r²SCAN gives orthorhombic HfFe$_{5}$B$_{2}$ (Immm) an electronic density of states near the Fermi level (within about 0.4 eV) of 0.383 states/eV per atom, a spin polarization P close to the Fermi level of -2.79 % and a highest spin magnetic moment among all atomic sites of 2.445 μB.

r2SCAN+rVV10 gives the Se$_{\mathrm{As}}$ defect (site 5 of 5) in orthorhombic In$_{8}$PAs$_{7}$ (Pmm2) (1 out of 14) an energy of substitution of 0.12 eV.

HISS gives a (010)-oriented film of MgCd$_{4}$Se$_{5}$ (≈9-Å-thick layer, film plane {110} in the underlying cubic frame, outermost Se exchanged for S) an electron affinity of 3.85 eV.

WC gives Ti3Sn (Pm-3m) an electronic density of states near the Fermi level (within about 0.4 eV) of 1.468 states/eV per atom.

HSE06 gives the (10$\bar{1}$0) face of trigonal Zr$_{3}$RuRh$_{2}$ (P$\bar{3}$m1) (8.0 Å thin film) a WF of 3.56 eV.

HSE06 predicts that the (110) surface of Cs2NaTiF6 (Fm-3m) (12.3 Å film) has an electron affinity of 1.45 eV.

PBEsol predicts that the Ba$_{\mathrm{Sr}}$ defect in orthorhombic Sr$_{2}$Pt$_{4}$GaAl$_{3}$ (C222) (1 out of 6) has an a-axis lattice constant of 6.247 Å, a b-axis lattice constant of 6.246 Å, a lattice parameter c of 10.04 Å, an average bond length at the dopant site (18 nearest neighbors) of 3.421 Å and a volume change per atom of 0.886 %.

SevenNet-l3i5 (machine-learned potential) predicts that As substituting for Te (site 1 of 7) in W4STe7 (P3m1) (1 in 28) (remark: doubtful: it includes the strain energy of another functional's geometry) has an energy of substitution of 0.05 eV.

r²SCAN predicts that the (101) face of tetragonal yttrium niobate (4.7 Å thin film) has an electron affinity of 1.76 eV.

r²SCAN predicts that the (010) face of monoclinic GaAlAsSb (Cm) (5.3 Å thin film) has an electronic density of states near the Fermi level (within about 0.2 eV) of 0.289 states/eV per atom.

HSE06 gives Cd substituting for Ta in L12 TaRh3 (Pm-3m) (1 in 8) an electronic density of states near the Fermi level (within about 0.4 eV) of 0.407 states/eV per atom.

HISS+SOC predicts that the (100) face of tetragonal YRh$_{2}$B$_{2}$C (I4/mmm) (9.4 Å thin film) (remark: doubtful: it includes the strain energy of another functional's geometry) has a surface energy per unit area of 2.02 J m⁻².

PBEsol predicts that the neutral V$_{\mathrm{Mo}}$ defect (site 1 of 3) in tetragonal Ta$_{4}$WMo$_{5}$ (P4/mmm) (40-atom supercell) has an electronic density of states near the Fermi level (within about 0.4 eV) of 0.653 states/eV per atom.

HSE06 gives the Ag$_{\mathrm{Pd}}$ defect (11-fold site) in tetragonal VPd$_{5}$As (P4/mmm) (1 out of 20) an energy of substitution of 1.12 eV.

r²SCAN predicts that orthorhombic Cd$_{3}$Zn$_{2}$S$_{2}$Te$_{3}$ (Imm2) has a V/N of 28.3 A^3/atom.

r2SCAN+D3(BJ) predicts that the (100) face of orthorhombic In$_{5}$PAs$_{4}$ (Imm2) (8.5 Å thin film) (remark: doubtful: it includes the strain energy of another functional's geometry) has a surface energy per unit area of 0.71 J m⁻².

BEEF-vdW predicts that the Pd$_{\mathrm{Co}}$ defect in tetragonal Co$_{2}$ZnGe (P4/mmm) (1 out of 16) has a spin polarization P close to the Fermi level of 11.30 %, a total spin magnetic moment of the cell of 3.595 μB and a highest spin magnetic moment among all atomic sites of 0.415 μB.

SevenNet-l3i5+D3(BJ) (machine-learned potential) predicts that a two-dimensional crystal of rhombohedral Cu$_{2}$SnCl$_{6}$ (R3) (1 monolayer) has a cleaving energy of 0.23 J m⁻².

PBEsol gives the neutral V$_{\mathrm{In}}$ defect (site 1 of 5) in monoclinic In$_{5}$GaP$_{4}$Sb$_{2}$ (Cm) (36-atom supercell) a calculated energy gap between occupied and unoccupied states of 0.000 eV.

PBEsol predicts that the (11$\bar{2}$0) face of rhombohedral Ag$_{4}$Cu$_{3}$Al (R3m) (4.2 Å thin film) has a WF of 4.49 eV.

r²SCAN predicts that N substituting for C (site 2 of 3) in NbSi4C5 (I-4m2) (1 in 25) has an a-axis lattice constant of 3.115 Å, a lattice parameter c of 22.81 Å, an average bond length at the dopant site (4 nearest neighbors) of 1.915 Å and a volume change per atom of -0.520 %.

HSE06 gives monoclinic BeCdHgTe$_{3}$ (Cm) a V/N of 30.4 A^3/atom.

LDA predicts that the (11-20) surface of CrZrCN (R3m) (6.3 Å film) (remark: not the ground state; doubtful: it includes the strain energy of another functional's geometry) has a surface energy per unit area of 2.84 J m⁻².

HSE06 gives the Au$_{\mathrm{Zn}}$ defect in tetragonal MgAgZn$_{2}$ (I4/mmm) (1 out of 16) an electronic density of states near the Fermi level (within about 0.4 eV) of 0.244 states/eV per atom.

LDA gives a two-dimensional crystal of orthorhombic GeSeTe (Pmm2) (1 monolayer) (remark: doubtful) an electronic density of states near the Fermi level (within about 0.2 eV) of 0.530 states/eV per atom.

LDA predicts that β-lanthanum disulfide has a calculated maximum bandgap in the neighbourhood of the Fermi energy of 0.499 eV and a calculated energy gap between occupied and unoccupied states of 0.499 eV.

vdW-DF predicts that Ba6ScPbO2 (Fm-3m) has an isotropic shear modulus μ (Hill approximation) of 14.49 GPa, an E$_{Hill}$ of 37.81 GPa, a highest Γ-point phonon frequency of the simulation cell of 236.3 cm⁻¹, an enthalpy of mixing ΔH$_{mix}$ from the Pm$\bar{3}$m end members Ba$_{3}$ScO and Ba$_{3}$PbO of 39.56 meV/atom, a Poisson's ratio from the Hill-averaged bulk and shear moduli of 0.304 and a polycrystalline longitudinal sound velocity of 3.149 km s⁻¹.

r²SCAN predicts that orthorhombic Nb$_{14}$WPt (Cmmm) has an a-axis lattice constant of 6.540 Å, a b-axis lattice constant of 9.395 Å and a lattice parameter c of 9.164 Å.

HISS predicts that the (11$\bar{2}$0) face of rhombohedral Ge$_{6}$SiC (R3m) (7.6 Å thin film) (remark: doubtful: this k-mesh is coarse for a metal) has an ionization potential (IP) of 5.17 eV.

PBEsol gives the (001) face of orthorhombic Zr$_{2}$CuSi$_{4}$ (Cmcm) (3.7 Å thin film) a surface energy per unit area of 1.75 J m⁻².

HSE06 predicts that the (001) face of cubic PtGeTe (P2$_{1}$3) (9.4 Å thin film) has a calculated band gap of 0.29 eV.

PBEsol predicts that cubic Pd$_{3}$Ag$_{2}$S (P4$_{1}$32) has a V/N of 15.5 A^3/atom.